Computed values

wurtzite Al0.67Sc0.33N with La on 8.33% of the cation sites, (0001) film at +1% biaxial strain, one quasi-random Al28Sc16La4N48 cell / LDA (remark: the same calculation in r2SCAN+rVV10 missed its lab check) / optical dielectric constant normal to the c-axis 5.96 / high-frequency dielectric constant parallel to the c axis 6.14
wurtzite-type AlN with magnesium substituted on 16.7% and germanium on 16.7% of the cation sites, stress-free, Al32Mg8Ge8N48 SQS supercell, one configuration / PBEsol (remark: the same calculation in r2SCAN+rVV10 missed its lab check) / optical dielectric constant normal to the c-axis 4.84 / high-frequency dielectric constant parallel to the c axis 5.06
gadolinium-doped wurtzite AlN (33.3% of cation sites), film orientation (0001), +2% biaxial strain, Al32Gd16N48 simulation cell, one quasi-random structure / r2SCAN (remark: the same calculation in r2SCAN+rVV10 missed its lab check) / optical dielectric constant normal to the c-axis 5.41 / high-frequency dielectric constant parallel to the c axis 5.45
wurtzite-type AlN with zinc substituted on 8.33% and silicon on 8.33% of the cation sites, film orientation (0001), +1% biaxial strain, Al40Zn4Si4N48 simulation cell, one quasi-random structure / r2SCAN (remark: the same calculation in r2SCAN+rVV10 missed its lab check) / optical dielectric constant normal to the c-axis 4.34 / high-frequency dielectric constant parallel to the c axis 4.53
wurtzite-type GaN with calcium substituted on 16.7% and hafnium on 16.7% of the cation sites, film orientation (0001), 0% biaxial strain, Ga32Ca8Hf8N48 simulation cell, one quasi-random structure / LDA (remark: the same calculation in r2SCAN+rVV10 missed its lab check) / optical dielectric constant normal to the c-axis 6.24 / high-frequency dielectric constant parallel to the c axis 6.38
wurtzite GaN with Zn on 4.17% of the cation sites and O on 4.17% of the anion sites, stress-free, one quasi-random Ga46Zn2N46O2 cell / LDA (remark: the same calculation in r2SCAN+rVV10 missed its lab check) / optical dielectric constant normal to the c-axis 5.63 / high-frequency dielectric constant parallel to the c axis 5.80
wurtzite-type AlN with magnesium substituted on 6.25% and tungsten on 2.08% of the cation sites, stress-free, Al44Mg3WN48 SQS supercell, one configuration / PBEsol (remark: the same calculation in r2SCAN+rVV10 missed its lab check) / optical dielectric constant normal to the c-axis 4.73 / high-frequency dielectric constant parallel to the c axis 5.06
yttrium-doped wurtzite Al0.67Sc0.33N (16.7% of cation sites), film orientation (0001), +3% biaxial strain, Al24Sc16Y8N48 simulation cell, one quasi-random structure / r²SCAN+rVV10 (remark: this method missed its lab check) / optical dielectric constant normal to the c-axis 5.49 / high-frequency dielectric constant parallel to the c axis 5.82
boron-doped wurtzite Al0.75Sc0.25N (12.5% of cation sites), stress-free, Al30Sc12B6N48 SQS supercell, one configuration / LDA (remark: the same calculation in r2SCAN+rVV10 missed its lab check) / optical dielectric constant normal to the c-axis 5.45 / high-frequency dielectric constant parallel to the c axis 5.66
lanthanum-doped wurtzite Al0.67Sc0.33N (12.5% of cation sites), stress-free, Al26Sc16La6N48 SQS supercell, one configuration / r²SCAN+rVV10 (remark: this method missed its lab check) / optical dielectric constant normal to the c-axis 5.63 / high-frequency dielectric constant parallel to the c axis 5.78
GaN (wurtzite), Si content 12.5% of cation sites, compensating cation vacancies 4.17% of cation sites, stress-free, Ga40Si6N48 SQS supercell, one configuration / LDA (remark: the same calculation in r2SCAN+rVV10 missed its lab check) / optical dielectric constant normal to the c-axis 5.45 / high-frequency dielectric constant parallel to the c axis 5.63
wurtzite Al0.75Sc0.25N with Ca on 2.08% of the cation sites and Si on 2.08% of the cation sites, stress-free, one quasi-random Al34Sc12SiCaN48 cell / r2SCAN (remark: the same calculation in r2SCAN+rVV10 missed its lab check) / optical dielectric constant normal to the c-axis 4.80 / high-frequency dielectric constant parallel to the c axis 5.00
wurtzite AlN with Mg on 16.7% of the cation sites and Ta on 8.33% of the cation sites, (0001) film at -1% biaxial strain, one quasi-random Al36Mg8Ta4N48 cell / LDA (remark: the same calculation in r2SCAN+rVV10 missed its lab check) / optical dielectric constant normal to the c-axis 4.89 / high-frequency dielectric constant parallel to the c axis 5.20
wurtzite AlN with B on 16.7% of the cation sites, with the dopants filling whole columns along c, stress-free, Al40B8N48 cell / r2SCAN (remark: the same calculation in r2SCAN+rVV10 missed its lab check) / optical dielectric constant normal to the c-axis 4.31 / high-frequency dielectric constant parallel to the c axis 4.48
wurtzite-type AlN with zinc substituted on 16.7% and hafnium on 16.7% of the cation sites, film orientation (0001), -2% biaxial strain, Al32Zn8Hf8N48 simulation cell, one quasi-random structure / PBEsol (remark: the same calculation in r2SCAN+rVV10 missed its lab check) / optical dielectric constant normal to the c-axis 5.54 / high-frequency dielectric constant parallel to the c axis 5.82
magnesium-doped wurtzite ZnO (16.7% of cation sites), film orientation (0001), -2% biaxial strain, Zn40Mg8O48 simulation cell, one quasi-random structure / LDA (remark: the same calculation in r2SCAN+rVV10 missed its lab check) / optical dielectric constant normal to the c-axis 4.40 / high-frequency dielectric constant parallel to the c axis 4.56